## clean copper (110) surface, MoCl5 adsorbed, A = 1.08 nm² per cell
r2SCAN+rVV10 results
d_min(Cl_molecule–Cu_surface): 2.21 Å
d_min(Mo_molecule–Cu_surface): 2.85 Å
maximum Mo-Cl bond elongation upon adsorption: 14 %
q_Bader of the adsorbed molecule: -1.19 e